Calculated properties

Compound, Space group, Case, Theory, Result, observed
IrPt₂NiAl₄, "Cmmm, orthorhombic", -, r²SCAN, calculated density 11.52 g/cm³; mean NN distance 2.552 Å; lattice parameter a 6.087 Å; b 12.12 Å; unit-cell edge length c 2.927 Å; avg. NN distance at the Ir site (14 neighbors) 2.761 Å, -
Ba₂Cl₃Br, "P-3m1, trigonal", -, HSE, calculated density 4.176 g/cm³; mean NN distance 3.217 Å; lattice parameter a 5.267 Å; mean distance between the Cl site and its first-shell neighbors 3.341 Å, -
Hf₃Mn₄Al, "R-3m, rhombohedral", -, r²SCAN, calculated density 10.22 g/cm³; mean NN distance 2.712 Å; lattice parameter a 4.430 Å; unit-cell edge length c 22.45 Å; mean distance between the Mn site and its first-shell neighbors 2.865 Å, -
AuCu₄Ni₂, "P-1, triclinic", -, r²SCAN, calculated density 11.22 g/cm³; mean NN distance 2.500 Å; lattice parameter a 4.444 Å; b 4.453 Å; unit-cell edge length c 4.455 Å; avg. NN distance at the Au site (12 neighbors) 2.601 Å, -
NdScOS₂, "P4/nmm, tetragonal", -, GGA-PBEsol, calculated density 4.910 g/cm³; mean NN distance 2.390 Å; lattice parameter a 3.752 Å; unit-cell edge length c 12.94 Å; avg. NN distance at the Nd site (4 neighbors) 2.262 Å, -
Ba2ScSnO6, P4/mmm, P4/mmm order with 33% unlike pairs, r²SCAN, calculated density 6.174 g/cm³; mean NN distance 2.233 Å, -
Ba₂Cu₂PAs, "P-6m2, hexagonal", -, r²SCAN, calculated density 5.796 g/cm³; mean NN distance 2.760 Å; lattice parameter a 4.269 Å; unit-cell edge length c 9.214 Å; avg. NN distance at the Ba site (12 neighbors) 3.374 Å, -
HfMo₃Se₂Te₆, "P3m1, trigonal", -, r2SCAN+rVV10, calculated density 7.526 g/cm³; mean NN distance 2.699 Å; lattice parameter a 3.570 Å; unit-cell edge length c 27.79 Å; avg. NN distance at the Hf site (6 neighbors) 2.745 Å, -
Ti₈Cr, "I4/mmm, tetragonal", -, r²SCAN, calculated density 4.850 g/cm³; mean NN distance 2.676 Å; lattice parameter a 9.762 Å; unit-cell edge length c 3.125 Å; mean distance between the Ti site and its first-shell neighbors 2.905 Å, -
YPd, "Pnma, orthorhombic", -, GGA-PBEsol, calculated density 7.536 g/cm³; mean NN distance 2.870 Å; b 4.566 Å; unit-cell edge length c 5.497 Å; avg. NN distance at the Y site (7 neighbors) 2.951 Å, -
WO₂ (tungsten dioxide), "I4₁/amd, tetragonal", -, r2SCAN+D3(BJ), calculated density 11.12 g/cm³; mean NN distance 1.984 Å; lattice parameter a 3.966 Å; unit-cell edge length c 8.193 Å; d_min(W–any atom) 1.984 Å, "WO2 (MoO2 type, monoclinic, P21/c): density 10.82 g/cm³ (X-ray)"
Ta₂O₅ (tantalum pentoxide), "Pnma, orthorhombic", -, r²SCAN, calculated density 7.496 g/cm³; mean NN distance 1.945 Å; lattice parameter a 10.32 Å; b 3.809 Å, Ta2O5 (phase not stated): density 8.2 g/cm³ (printed as specific gravity)